Q: What does hybrid DFT (HSE06) give for O on Sb's site in IrSb2 (space group P21/c) (site 4e at 0.16 0.64 0.32)?
A: The (+/-) thermodynamic transition level above the valence band edge is 0.16 eV and the (+/-) thermodynamic transition level below the conduction band edge is 0.60 eV.

Q: What does r²SCAN+SOC give for Al2CoMn (space group I4/mmm)?
A: The orbital moment of Mn for c-axis magnetisation is 0.024 μ_B and the orbital moment of Mn for a-axis magnetisation is 0.018 μ_B.

Task: estimate the r²SCAN+rVV10 result for Bi(0001) in contact with CeO2(111) (fluorite type) (remark: this method failed a lab check: a work of adhesion's change between two substrates).
Answer: equilibrium wetting angle θ_eq 57 degrees

Task: estimate the r²SCAN+SOC result for CoSrP (space group P4/nmm).
Answer: orbital moment of Co for c-axis magnetisation 0.010 μ_B and orbital moment of Co for a-axis magnetisation 0.007 μ_B

Task: estimate the DFT (r2SCAN) result for ScCo2/Ge(111).
Answer: interfacial energy σ -0.20 J m-2

Task: estimate the HSE06+SOC result for holes in LaTe3 (space group Cmcm).
Answer: 300 K Seebeck coefficient when doped to 1e+18 carriers per cubic centimeter 0 μV/K, 300 K Seebeck coefficient when doped to 1e+19 carriers per cubic centimeter 0 μV/K, 300 K Seebeck coefficient when doped to 1e+20 carriers per cubic centimeter 0 μV/K and 300 K Seebeck coefficient when doped to 1e+21 carriers per cubic centimeter 0 μV/K

Task: estimate the G0W0@r²SCAN, plus r²SCAN's shift by spin-orbit coupling result for CuLa3O2S3 (space group Pnma) (on the r2SCAN structure).
Answer: calculated smallest direct band-gap energy E_g,dir 2.06 eV

Task: estimate the r²SCAN with HSE06 band edges result for an Y antisite on the Ba site (Y_Ba) in Y2Ba2O5 (space group C2/m) (in the growth that favours it most) (remark: further charges may be stable).
Answer: defect formation energy at mid-gap -0.58 eV

Q: What does r²SCAN+SOC give for Pt5RhNi2 (space group Pbam)?
A: The orbital moment of Ni for a-axis magnetisation is 0.013 μ_B, the orbital moment of Rh for a-axis magnetisation is 0.019 μ_B, the μ_orb of Ni (spins ∥ b) is 0.019 μ_B and the μ_orb of Rh (spins ∥ b) is 0.042 μ_B.

Q: What does r²SCAN with HSE06 band edges give for TiAl/F-terminated diamond(110) (remark: this method failed its lab check)?
A: The Schottky barrier Φ_n is 1.54 eV and the Schottky barrier Φ_p is 3.76 eV.

Task: estimate the DFT (r2SCAN) result for Y3Pt2 (space group P-3m1).
Answer: electric field gradient V_zz at Pt 0.97 ×10²¹ V/m² and η_Q(Pt) 0.00

Q: What does DFT (r2SCAN) give for Zn16Cu7Sc6 (space group Fm-3m)?
A: The electron population outside the atomic regions per formula unit is 0.12.

In the lab, InTlTe2 (I4/mcm) shows a band gap of 0.86 eV (indirect).
Q: What does rev-vdW-DF2 give for tetragonal InTlTe2?
A: The calculated energy gap is 0.36 eV.

Task: estimate the HSE06+SOC result for holes in InAsO3 (space group R3m).
Answer: 300 K Seebeck coefficient when doped to 1e+18 carriers per cubic centimeter 771 μV/K, 300 K Seebeck coefficient when doped to 1e+19 carriers per cubic centimeter 573 μV/K, 300 K Seebeck coefficient when doped to 1e+20 carriers per cubic centimeter 376 μV/K and 300 K Seebeck coefficient when doped to 1e+21 carriers per cubic centimeter 187 μV/K

Q: What does r²SCAN+SOC give for Ga4NiCo3 (space group P4/mmm)?
A: The μ_orb of Ni (spins ∥ b) is 0.006 μ_B.

Q: What does r²SCAN+U+rVV10 give for MnHg2TlCl8 (space group P-1)?
A: The electric field gradient V_zz at Hg is 21.8 ×10²¹ V/m², the η_Q(Hg) is 0.41, the magnitude of C_Q(Hg) is 204 MHz and the highest NQR transition frequency for Hg is 105 MHz.

Task: estimate the r²SCAN+rVV10 result for the 119Sn Mössbauer spectrum of SnHgAs2 (space group I-42d).
Answer: electric field gradient V_zz at Sn -0.139 ×10²¹ V/m²

Q: What does DFT (r2SCAN) give for ReY3C3 (space group Cmcm)?
A: The energy above hull (E_hull) is 0.0 meV per atom, the cohesive energy (E_coh) is 6.64 eV per atom, the N(E_F) is 0.30 per eV per atom, the Sommerfeld parameter γ from the bare DOS at E_F is 5.04 mJ/(mol K²), the mass density is 6.91 g/cm3 and the SOC-corrected formation energy is -0.527 eV per atom.

Q: What does DFT (r2SCAN) give for Al2IrZr6 (space group P-62m)?
A: The electric field gradient V_zz at Ir is 47.4 ×10²¹ V/m², the η_Q(Ir) is 0.00, the magnitude of C_Q(Ir) is 935 MHz and the highest NQR transition frequency for Ir is 468 MHz.

Task: estimate the r²SCAN+SOC result for Cu5PtNi6 (space group Immm).
Answer: magnetic anisotropy energy density 0.89 MJ/m³, E_MAE 0.13 meV per magnetic atom, magnetic anisotropy field H_K 8.2 T, magnetic hardness parameter √(K/(μ₀M_s²)) 3.87 and theoretical (BH)_max 15 kJ/m³

Task: estimate the r²SCAN+rVV10 result for Ba2As (space group Cmce).
Answer: magnetic moment per atom 0.00 μB per atom

Task: estimate the DFT (r2SCAN) result for RhSc2Y2 (space group C2/c).
Answer: Curie–Weiss temperature 57 K

Task: estimate the DFT (r2SCAN) result for CsLiRu2O8 (space group C2/m).
Answer: spin-wave stiffness constant D 157 meV Å² and A_ex 0.60 pJ/m

Q: What does DFT (r2SCAN) give for IrMgNa2O4 (space group P2/m)?
A: The electric field gradient V_zz at Ir is 14.3 ×10²¹ V/m² and the η_Q(Ir) is 0.81.